formula & space group & case & functional & result & measured \\
\hline
Cs$_{3}$OCl & #221 & - & HSE06 hybrid DFT & theoretical band gap 1.6 eV & - \\
Ni$_{6}$AlSi & #123 & u: 11.7, j: 1.29, double counting: fixed, bands: r2scan, kelvin: 833 & r²SCAN+DMFT at 833 K with U = 11.7 eV, J = 1.29 eV and a fixed double counting & magnetic ions' share of the states at the poorer edge of the gap by DMFT, taken as 0 if there is no gap or a wide band sets it 0.00 % & - \\
Ho2GeCl2 & P-3m1 & - & r²SCAN+rVV10 & bulk modulus 33 GPa & - \\
Ti6Ga2N & P-3m1 & double counting: fixed, bands: r2scan, kelvin: 600 & r²SCAN+DMFT at 600 K with a fixed double counting, paramagnetic & paramagnet's gap by DMFT 0.0 eV; mass enhancement by DMFT 1.26; electronic heat capacity coefficient γ by DMFT, per formula unit 24.8 mJ/(mol K²); lasting local moment by DMFT 0.21 μB; instantaneous local moment by DMFT 1.597 μB & - \\
LiLaNi & #62 & double counting: fixed, bands: pbesol, kelvin: 600 & PBEsol+DMFT at 600 K with a fixed double counting, paramagnetic & paramagnet's gap by DMFT 0.0 eV; mass enhancement by DMFT 1.07; electronic heat capacity coefficient γ by DMFT, per formula unit 5.1 mJ/(mol K²); paramagnet's largest lasting local moment along one axis by DMFT 0.02 μB; largest instantaneous local moment along one axis by DMFT 0.97 μB & - \\
α-Si3N4 & P31c & - & r2SCAN meta-GGA & bulk modulus 240 GPa & bulk modulus = 248 GPa (α, polycrystal) \\
Ti$_{3}$Ta$_{2}$C$_{4}$ & #12 & - & r2SCAN meta-GGA & shear modulus 155 GPa; Young's modulus 381 GPa & - \\
MgZrN2 & I41/amd & - & HSE06 hybrid DFT & theoretical band gap 1.6 eV & - \\